Simulation summary

With r²SCAN, we obtain for Sc2In3AlN6 [Pm] a minimum first-shell distance around N of 2.147 angstrom and a first-shell N bond distance (max.) of 2.382 angstrom.
With GGA-PBE, we obtain for Mn2LiN2F2 [Cm] (remark: not the ground state) a minimum first-shell distance around N of 1.783 angstrom and a first-shell N bond distance (max.) of 2.110 angstrom.
Calculations on Zr2HfN3 [P2/m] with GGA-PBE yield a minimum first-shell distance around N of 2.254 angstrom and a first-shell N bond distance (max.) of 2.327 angstrom.
Calculations on CrMo2Ta3N6 [C2/m] with GGA-PBE yield a minimum first-shell distance around N of 2.127 angstrom and a first-shell N bond distance (max.) of 2.269 angstrom.
With GGA-PBEsol, we obtain for MgGeN2 [P21/c] a minimum first-shell distance around N of 1.875 angstrom and a first-shell N bond distance (max.) of 2.130 angstrom.
Calculations on Ti6CN5 [C2/m] with r²SCAN yield a minimum first-shell distance around N of 2.113 angstrom and a first-shell N bond distance (max.) of 2.177 angstrom.
Calculations on Zr6CN5 [P2/m] with r²SCAN yield a minimum first-shell distance around N of 2.284 angstrom and a first-shell N bond distance (max.) of 2.335 angstrom.
With GGA-PBE, we obtain for ordered Ga0.25In0.75N [Pm] a minimum first-shell distance around N of 1.971 angstrom and a first-shell N bond distance (max.) of 2.227 angstrom.
Calculations on Nb2Ta2TiN5 [C2/m] with GGA-PBE yield a minimum first-shell distance around N of 2.104 angstrom and a first-shell N bond distance (max.) of 2.310 angstrom.
With GGA-PBE, we obtain for InSc6YN8 [C2/m] a minimum first-shell distance around N of 2.214 angstrom and a first-shell N bond distance (max.) of 2.401 angstrom.
Calculations on ordered Sc0.8In0.2N [C2/m] with GGA-PBE yield a minimum first-shell distance around N of 2.211 angstrom and a first-shell N bond distance (max.) of 2.341 angstrom.
Calculations on Al3B5N8 [Pm] with PBE+D3(BJ) yield a minimum first-shell distance around N of 1.379 angstrom and a first-shell N bond distance (max.) of 1.589 angstrom.
Calculations on InScY6N8 [P2/m] with GGA-PBE yield a minimum first-shell distance around N of 2.339 angstrom and a first-shell N bond distance (max.) of 2.457 angstrom.
Calculations on Zr4Hf3N7 [C2/m] with GGA-PBE yield a minimum first-shell distance around N of 2.249 angstrom and a first-shell N bond distance (max.) of 2.317 angstrom.
Calculations on ZnGeN2 [R3m] (+2% uniaxial strain along [0001], other dimensions held) with GGA-PBEsol (remark: doubtful) yield a minimum first-shell distance around N of 1.789 angstrom.
Calculations on Ge2HfN4 [Pm] with GGA-PBEsol yield a minimum first-shell distance around N of 1.833 angstrom and a first-shell N bond distance (max.) of 2.112 angstrom.